formula; symmetry; case; method; remark; lowest principal value of the force dipole tensor at defect charge q = 0 (positive when it dilates the crystal) [eV]; P2 (q = 0), elastic dipole tensor eigenvalue with P1 ≤ P2 ≤ P3 (positive for expansion) [eV]; maximum eigenvalue of the elastic dipole tensor Pij for q = 0 (positive = expansive) [eV]
4H-carborundum; #186; W at an interstitial site (Wᵢ), most stable geometry for each charge state; HSE06; not checked against measurements; 6.1; 28.8; 28.8